DFT results

Formula	System	Functional	Remark	Enthalpy relative to the separated reactants at 298 K [kJ mol⁻¹]
the reactant complex of the gas-phase protolysis In(CH3)3 + PH3 → In(CH3)2(PH2) + CH4	singlet	r2SCAN-D4//ωB97X-D3(BJ)	not checked against measurements	-30.6
reactant complex of the gas-phase abstraction Ir(EtCp)(CO)2 + NH2 → Ir(cyclo[C(CHCH3)CHCHCHCH])(CO)2 + NH3	spin multiplicity 2	ωB97M-V//ωB97X-D3(BJ)	not checked against measurements	-15.2
product complex (PC) for the ligand exchange In(CH3)2F(g) + Al(CH3)3(g) → In(CH3)3(g) + Al(CH3)2F(g)	2S+1 = 1	r2SCAN-D4//ωB97X-D3(BJ)	not checked against measurements	-166.5
pre-reaction complex of the gas-phase ligand exchange ReCl5 + BH3 → ReHCl4 + BH2Cl	in the S = 1 spin state	PW6B95-D3(BJ)//ωB97X-D3(BJ)	not checked against measurements; strong spin-orbit coupling is left out	-28.8
the reactant complex of the gas-phase ligand exchange InF3 + SiH(CH3)3 → InHF2 + SiF(CH3)3	singlet	PBE0-D3(BJ)//ωB97X-D3(BJ)	not checked against measurements	-69.6
NbBr5···(CH3)2NNH2 reactant complex on the gas-phase protonolysis pathway to Nb(CH3N(CH3)NH)Br4 + HBr	2S+1 = 1	r2SCAN-D4//ωB97X-D3(BJ)	not checked against measurements	-97.1
intermediate of the gas-phase ligand exchange MnCp2 + AlCl3 → MnCpCl + AlCpCl2	sextet, with both the old and the new bonds	ωB97M-V//ωB97X-D3(BJ)	not checked against measurements; a ground state's spin is unsure	-121.4
product complex of the gas-phase protolysis Rh(EtCp)(chd) + N2H4 → Rh(NH2NH)(chd) + EtCpH	singlet; EtCpH: 1-ethylcyclopentadiene, chd: 1,3-cyclohexadiene	PW6B95-D3(BJ)//ωB97X-D3(BJ)	not checked against measurements	115.3
pre-reaction complex of the gas-phase ligand exchange Ta(CH3)3Cl2 + SiCl(CH3)3 → Ta(CH3)2Cl3 + Si(CH3)4	2S+1 = 1	r2SCAN-D4//ωB97X-D3(BJ)	not checked against measurements	-9.5
an intermediate of the gas-phase protolysis SiCl(CH3)3 + PH3 → CH3Si(CH3)2PH2 + HCl	singlet, whose only reacting bonds are the old H-P and the new Si-P	ωB97M-V//ωB97X-D3(BJ)	not checked against measurements	128.5
entrance-channel complex of the gas-phase InCl2F + HF → InClF2 + HCl protolysis	2S+1 = 1	PW6B95-D3(BJ)//ωB97X-D3(BJ)	not checked against measurements	-37.5
product complex formed when Ti(CH3CH(CH3)O)4 is silylated by Si2H6 in the gas phase to Ti(CH3CH(CH3)O)3(SiH3) and SiH3OCH(CH3)2	2S+1 = 1	r2SCAN-D4//ωB97X-D3(BJ)	not checked against measurements	25.9
gas-phase adduct of RhCl(CO)2 with Cl2 preceding oxidative addition to form RhCl3(CO)2	2S+1 = 1	ωB97M-V//ωB97X-D3(BJ)	not checked against measurements	-61.5
the reactant complex of the gas-phase oxidative addition CuI + H2O → CuH(OH)I	singlet	PW6B95-D3(BJ)//ωB97X-D3(BJ)	not checked against measurements	-91.1
reactant complex of the gas-phase oxidative addition Rh(MeCp) + SiHCl3 → RhH(SiCl3)(MeCp)	in the S = 1 spin state	PBE0-D3(BJ)//ωB97X-D3(BJ)	not checked against measurements	-77.5
an intermediate of the gas-phase ligand exchange NbCp(CO)4 + AlCl3 → NbCl(CO)4 + AlCpCl2	singlet, with both the old and the new bonds	PBE0-D3(BJ)//ωB97X-D3(BJ)	not checked against measurements	-0.2
reactant complex of the gas-phase abstraction Ir(Me-amd)(CO)2 + H → Ir(CH3NC(CH3)NCH2)(CO)2 + H2	doublet; Me-amd: N,N'-dimethylacetamidinate	PBE0-D3(BJ)//ωB97X-D3(BJ)	not checked against measurements	-137.4
the product complex of the gas-phase ligand exchange In(C2H5)(CH3)2 + Zn(C2H5)2 → In(C2H5)2(CH3) + Zn(C2H5)(CH3)	singlet	ωB97M-V//ωB97X-D3(BJ)	not checked against measurements	-35.3
product complex of the gas-phase protolysis Rh(MeCp)(chd) + HI → Rh(chd)I + MeCpH	singlet; MeCpH: 1-methylcyclopentadiene, chd: 1,3-cyclohexadiene	PW6B95-D3(BJ)//ωB97X-D3(BJ)	not checked against measurements	-47.1
reactant complex of the gas-phase abstraction Ru(cymene)(chd) + CH3 → Ru(cyclo[C(C(CH3)2)CHCHC(CH3)CHCH])(chd) + CH4	doublet; chd: 1,3-cyclohexadiene, cymene: p-cymene	r2SCAN-D4//ωB97X-D3(BJ)	not checked against measurements	-5.1
product complex (PC) for the ligand exchange WO(CH3)F3(g) + Al(CH3)3(g) → WO(CH3)2F2(g) + Al(CH3)2F(g)	2S+1 = 1	ωB97M-V//ωB97X-D3(BJ) (ωB97X-V for some structures)	not checked against measurements	-169.5
the reactant complex of the gas-phase protolysis MoH2(EtCp)2 + HCl → MoH(EtCp)2Cl + H2	singlet	PBE0-D3(BJ)//ωB97X-D3(BJ)	not checked against measurements	-40.9
pre-reaction complex of the gas-phase ligand exchange TaH3(CH3O)2 + BH3 → TaH4(CH3O) + BH2OCH3	2S+1 = 1	ωB97M-V//ωB97X-D3(BJ)	not checked against measurements	-163.9
the reactant complex of the gas-phase oxidative addition Mo(C6H6)(CO)2 + CH3CH2I → Mo(C2H5)(C6H6)I(CO)2	singlet	PW6B95-D3(BJ)//ωB97X-D3(BJ)	not checked against measurements	-107.2